Compound & Symmetry & Case & Functional & Remark & Volume [Å³/atom] \\
\hline
monoclinic Al₂CuPt & P2/m & (001) in-plane biaxial strain of -3% & DFT-PBEsol & - & 13.6 \\
trigonal ZnCdO₂ & P3m1 & - & PET-MAD-S 1.6 (machine-learned potential) & - & 13.9 \\
orthorhombic Al₂ScYN₄ & Pmm2 & Pmm2-type order, 46% pairs of dissimilar atoms & DFT-PBEsol & - & 10.7 \\
monoclinic IrPt₃Si₄ & Cm & uniaxial strain ∥ [001]: -0.5% & PET-OMat-S (machine-learned potential) & - & 15.0 \\
monoclinic RuW₃ & P2/m & - & DFT-PBEsol & - & 15.3 \\
cubic PtNi & Pm-3m & at a pressure of 1.5 GPa & PET-OMat-S (machine-learned potential) & - & 13.2 \\
rhombohedral VTa₄C₅ & R-3m & - & DFT-PBEsol & - & 10.6 \\
trigonal W₂SSe₃ & P-3m1 & - & PET-OMAD-S+D3(BJ) (machine-learned potential) & - & 18.2 \\
NaBi & P4/mmm & at 1.5 GPa & revPBE & - & 28.6 \\
GeSi4C4Sn & Imm2 & +2% biaxial strain in the (001) plane & DFT (LDA) & - & 13.0 \\
YAgOSe & R3m & at 4 GPa & DFT-PBEsol & - & 17.2 \\
orthorhombic Cd₂MgSe₃ & Imm2 & - & SevenNet-l3i5 (machine-learned potential) & - & 28.9 \\
Bi3Sb5 & R3m & +0.75% biaxial strain in the (0001) plane & MACE-MPA-0+D3(BJ) (machine-learned potential) & - & 31.9 \\
monoclinic GaCoNa₂O₄ & C2/m & uniaxial strain ∥ [010]: +2.4% & PET-OMat-S+D3(BJ) (machine-learned potential) & - & 10.0 \\
hexagonal RhHfGe & P-62m & uniaxial strain ∥ [0001]: -1% & MACE-MPA-0 (machine-learned potential) & - & 16.6 \\
RuFeTe2Se2 & P2/m & +1.5% biaxial strain in the (100) plane & revPBE & doubtful & 20.9 \\